At the PBEsol at r2SCAN's lattice level, interstitial P in zinc-blende GaP [F-43m] (charge +1, Cs symmetry) (remark: further local modes may be missing) shows a mean separation of the defect's phosphorus atom from 2 neighbouring phosphorus atoms in a cell of 64 lattice sites sampled at one k-point of 2.206 Å.